Ru (P63/mmc), ordered alloy with Mn on 1 of 16 Ru sites, neutral Ru15Mn cell of symmetry P-6m2, in tension along [0001], other stresses relaxed / PBEsol / true stress at 11.1% elongation: 41.3 GPa / true stress at 12.5% elongation: 40.7 GPa / true stress at 15% elongation: 39.3 GPa
ZrSiO₄ (I4₁/amd), Pdᵢ migration, path: the lowest for long-range travel along one line, charge 0 / PBEsol (remark: a rival form or path lies close; not checked against measurements) / lowest principal value of the elastic dipole difference, saddle point minus orientation-averaged ground state (positive = expansive): -2.8 eV / ΔP2 (ΔP1 ≤ ΔP2 ≤ ΔP3), principal values of the saddle-point elastic dipole minus the orientation-averaged ground-state dipole, positive = expansive: -1.2 eV / maximum eigenvalue of the elastic dipole difference P_saddle − ⟨Pgs⟩, with ⟨ ⟩ the average over orientations (positive = expansive): 2.4 eV
NH₂* → NH* + H* on the Al-terminated NiAl(100) surface / rev-vdW-DF2 (remark: this method missed its lab check) / activation energy from the adsorbed reactant: 1.30 eV
the reaction H2* → 2 H* on Al-terminated Al3Ti(110) precovered with 11.4 Cl per nm², 1.4 nm² cell / rev-vdW-DF2 (remark: this method missed its lab check on clean surfaces' barriers; the layer has a lower arrangement that the search missed; the barrier may be far too high, as the path may not begin at the reactant's lowest pose; the surface itself rearranges; may include a further rebuilding of the surface; a lower path may have been missed; DFT didn't follow the whole path) / saddle-point energy with respect to the gaseous reactant: 0.69 eV
Ge, interstitial titanium (Tiᵢ), at the measured lattice, charge +2, spin 1, about C3v symmetry, nucleus: Ge with 4 Ge at 2.44 to 2.45 Å, 5.02 Å from the atom with the most spin, mean of 3 alike / HSE06 / Voronoi spin population of the atom: 0.007 electrons / atomic s spin population ρs (PAW sphere): 0.004 electrons / local p-channel spin population (PAW-sphere projection): 0.002 electrons
C diffusion along the Σ17 (410)[001] symmetric tilt grain boundary in fcc Cu / PBEsol (remark: the same calculation in r2SCAN missed its lab check) / Em(C_i) along [001]: 0.71 eV / Em(C_i) along [14̄0]: 1.49 eV
uncoated rutile-phase SnO₂(110), ordered monolayer of the alcohol C18H38O (R-OH → RO* + H*, R = octadecyl, H* on a surface anion), 3.11 molecules per nm², 2 per cell / optB88-vdW on rev-vdW-DF2 geometries (remark: this kind of calculation missed its lab check; sensitive to the slab's thickness; such changes were mostly too negative) / work function change upon coating (vacuum level shift, no band bending): -1.20 eV
adsorbed ZrF₄ on the Al-terminated ZrAl₃(110) slab in the D0₂₃ structure / rev-vdW-DF2 (remark: this method missed its lab check on binding energies) / Gibbs free energy change on adsorption (harmonic) at 200 °C and 10 Pa: -0.81 eV / Gibbs free energy change on adsorption (harmonic) at 300 °C and 10 Pa: -0.53 eV / Gibbs free energy change on adsorption (harmonic) at 400 °C and 10 Pa: -0.26 eV
ordered Mg₀.₂₅Zn₀.₇₅Se (P4̄3m), vanadium dopant on a magnesium site, an ordered alloy / DD-RSH-CAM (remark: this method missed its lab check on levels) / 0–0 transition energy for electron capture starting from charge state +1: 1.81 eV / structural relaxation energy after a defect of charge +1 captures an electron: 0.49 eV / mean phonon energy Eph for capture of an electron by the +1 charge state: 25 meV / lower limit of the Huang-Rhys parameter for electron capture at q = +1: 19.8 / classical barrier for electron capture by multiphonon emission at a center of charge +1: 0.90 eV / emission maximum assuming radiative electron capture by a center of charge +1: 1.32 eV
Gd,F-codoped polar orthorhombic Hf₀.₅Zr₀.₅O₂ (Pca2₁) with Gd on 12.5% of cation sites and F on 6.25% of anion sites, stress-free, one quasi-random Hf14Zr14Gd4O60F4 cell, single domain, axis 1 the long one and 3 along the polarization as counted from fluorite / LDA (remark: not checked against measurements) / C11: 385 GPa / C22: 380 GPa / C33: 366 GPa / C23: 138 GPa / C13: 132 GPa / C12: 162 GPa
Ir(EtCp)(cod) adsorbed on Ir(111) precovered with 3.7 CO per nm², 1.61 nm² cell, cod: 1,5-cyclooctadiene / rev-vdW-DF2 (remark: this method missed its lab check on clean surfaces; it binds differently on the clean surface) / change in adsorption energy relative to the clean surface (positive = weaker binding): -0.06 eV
HfZrO4 (Pc), S on O's site, polar orthorhombic phase, Hf and Zr in alternate (001) planes, charge +1, spin 1/2, on the O site with 2 Hf and 1 Zr at a mean 2.11 Å, about C1 symmetry, nucleus: Hf with 6 O at 2.03 to 2.25 Å and 1 S at 2.37 Å, 2.37 Å from the atom with the most spin / r2SCAN on HSE06 geometries (remark: this charge is never the stable one) / Voronoi spin population of the atom: -0.011 electrons